Calculated properties

crystal & system & functional & remark & ¹¹⁵In C_Q [MHz] \\
\hline
amorphous In-Ga-Zn oxide (In:Ga:Zn = 1:4:1) & In atom (bonded to 5 O at 2.04 to 2.29 Å), defect-free, quenched sample 4 & LAK on r2SCAN geometries & such values missed their lab check, which had only other elements; a learned potential made the glass & -328 \\
amorphous InGaZnO_x (In/Ga/Zn molar ratio 3/1/1) & In atom (bonded to 6 O at 2.16 to 2.34 Å), sample 6, generated by quenching, no defect introduced & LAK on r2SCAN geometries & such values missed their lab check, which had only other elements; a learned potential made the glass; the sign means little, as η is near 1 & 104 \\